DFT results

| formula | symmetry | method | result |
|---|---|---|---|
| Sr2La2CuTi3O12 | P4/mmm | r2SCAN+U | number of electrons in occupied 5d states per La atom 1.1; DOS-weighted average of E − E_VBM over occupied La 5d states -4.68 eV; number of electrons in occupied 4f states per La atom 0.2; DOS-weighted average of E − E_VBM over occupied La 4f states -3.64 eV; number of electrons in occupied 3d states per Cu atom 9.2; DOS-weighted average of E − E_VBM over occupied Cu 3d states -3.66 eV |
| BaGeF6 (barium hexafluorogermanate) | R-3m | DFT-r2SCAN | number of electrons in occupied 2p states per F atom 5.7; DOS-weighted average of E − E_VBM over occupied F 2p states -1.74 eV |
| Rb2Ta3Cl9 | C2/m | r2SCAN+rVV10 | number of electrons in occupied 4p states per Rb atom 6.0; DOS-weighted average of E − E_VBM over occupied Rb 4p states -11.02 eV; number of electrons in occupied 5d states per Ta atom 3.5; DOS-weighted average of E − E_VBM over occupied Ta 5d states -3.17 eV; number of electrons in occupied 3p states per Cl atom 5.4; DOS-weighted average of E − E_VBM over occupied Cl 3p states -4.48 eV |
| SrLuAgS3 | C2/m | DFT-r2SCAN | number of electrons in occupied 4d states per Ag atom 9.8; DOS-weighted average of E − E_VBM over occupied Ag 4d states -3.61 eV; number of electrons in occupied 5d states per Lu atom 1.9; number of electrons in occupied 4f states per Lu atom 14; DOS-weighted average of E − E_VBM over occupied Lu 4f states -4.87 eV; number of electrons in occupied 3p states per S atom 5.0 |